In_Hf near the a-HfO2/a-InGaZn4O7 interface, distance to interface 1 = 2.6 Å, in a-HfO2, O coordination number 7 by TASK (remark: one site in one model; a metastable level in HSE06; includes a wider rearrangement of the stack; the same calculation in HSE06 missed its lab check) => (0/-1) charge transition level above the a-InGaZn4O7 VBM 0.40 eV
defect complex of C_O and H near the interface of amorphous Al2O3 on amorphous InGaZn4O7, 0.3 Å from interface 1 on the amorphous Al2O3 side by HISS (remark: one site in one model; a metastable level in HSE06; the passivant doesn't stay bonded at the defect; includes a wider rearrangement of the stack; the same calculation in HSE06 missed its lab check) => (+5/+4) charge transition level above the a-InGaZn4O7 VBM 3.02 eV